Simulation summary

r2SCAN+rVV10 run on BaCeAuSe2S (Cmcm) finished: principal EFG component Vzz at the Au site = -7.27 ×10²¹ V/m², Au quadrupolar asymmetry parameter ηQ = 0.48
r2SCAN + SOC run on Cr2AsN (Pmmn) finished: orbital magnetic moment of chromium with spins along the a axis = -0.010 Bohr magnetons, orbital moment μL of Cr for spins parallel to the c axis = -0.010 Bohr magnetons
DFT (r2SCAN) run on HfPd2Au4 (No. 12) finished: Hf quadrupolar asymmetry parameter ηQ = 0.28
vdW-DF3-opt2 run on trigonal Te (P3121) finished: computed Eg (direct) = 0.09 eV; vs experiment: band gap = 0.32 eV (hexagonal, electrical conductivity)
r2SCAN + SOC run on Hf2CoPt9 (P4/mmm) finished: orbital moment μL of Co for spins parallel to the c axis = 0.053 Bohr magnetons
r2SCAN on a learned potential's paths run on copper(I) phosphate (Cu3PO4) (No. 164), migration of the Cu vacancy, ion charge: 1, path: the easiest that leads in all three directions finished: energy barrier for 3D migration = 0.75 eV
DFT (r2SCAN) run on La2Rh3IrGe4 (No. 115) finished: size of the Ir NMR quadrupolar coupling CQ = 132 MHz, max. NQR freq. (Ir) = 66.1 MHz
DFT (r2SCAN) run on Mn2Fe5Al (No. 139) finished: spectral width of the indefinite-permittivity range = 0.00 eV
DFT (r2SCAN) run on BaLa2Ir (R3m) finished: DOS at the Fermi level = 0.68 per eV per atom
r2SCAN + SOC run on Ni8Al (I4/mmm) finished: MCA constant = -0.36 MJ/m³, MAE = -0.027 meV per magnetic atom
DFT (r2SCAN) run on YHfSn (No. 129) finished: G = 42.3 GPa, tensile modulus = 108 GPa, Poisson's ratio (μ) = 0.28, incompressibility K = 82.1 GPa, universal elastic anisotropy index = 0.77
r2SCAN + SOC run on Sc2Co (No. 139) finished: MCA constant = -0.14 MJ/m³, MAE = -0.049 meV per magnetic atom